DFT results

dicobalt hexacarbonyl tert-butylacetylene adsorbed on α-quartz SiO2(0001) with 9.7 geminal silanols per nm², coverage 0.70 per nm², intact
functional: r²SCAN+rVV10
surface deformation energy: 0.02 eV
adsorbate deformation energy: 0.01 eV
adsorbate-surface interaction energy E_int at the adsorbed geometry: -0.82 eV
E_c^nl contribution to E_ads: -0.59 eV

SbMe3 adsorbed on hydroxylated α-Al2O3(0001), with 15.3 bridging OH per nm², coverage 0.73 per nm², intact
functional: r²SCAN+rVV10
surface deformation energy: 0.04 eV
adsorbate deformation energy: 0.01 eV
adsorbate-surface interaction energy E_int at the adsorbed geometry: -0.62 eV
E_c^nl contribution to E_ads: -0.31 eV

SiH2I2 adsorbed on silicon (100)-(2×1) terminated with one F per dimer atom, associative (non-dissociative) adsorption at 0.85 nm⁻²
functional: r²SCAN+rVV10
remark: at best metastable, as a reacted form is lower in r2SCAN+rVV10
surface deformation energy: 0.09 eV
adsorbate deformation energy: 0.00 eV
adsorbate-surface interaction energy E_int at the adsorbed geometry: -0.47 eV
E_c^nl contribution to E_ads: -0.30 eV
ΔZPVE upon adsorption: 0.02 eV
largest harmonic wavenumber of the adsorbed species: 2266 cm^-1

AlMeCl2 adsorbed on fluorinated monoclinic HfO2(-111), with 18.3 F per nm², associative (non-dissociative) adsorption at 0.76 nm⁻²
functional: r²SCAN+rVV10
remark: the surface is metastable, as it has a lower form; a bond of the surface opens
surface deformation energy: 1.67 eV
adsorbate deformation energy: 0.78 eV
adsorbate-surface interaction energy E_int at the adsorbed geometry: -3.98 eV
E_c^nl contribution to E_ads: -0.29 eV